Computed values

Compound	Symmetry	Method	Result
LiAl2Pt3Pd6	C2/m	r²SCAN	mean distance from Li to its 12 nearest neighbours 2.748 Å; mean distance from Al to its 12 nearest neighbours 2.731 Å
Li3Ag2Cu	Amm2	r²SCAN	mean distance from Li to its 12 nearest neighbours 2.791 Å